First-principles data

LuIrSi (space group Pnma) was studied in HSE06 + spin-orbit coupling, where its intrinsic carrier conc. (T = 300 K) equals 8.4e+20 cm⁻³, its intrinsic carrier conc. (T = 600 K) equals 9e+20 cm⁻³ and its intrinsic carrier conc. (T = 900 K) equals 1e+21 cm⁻³.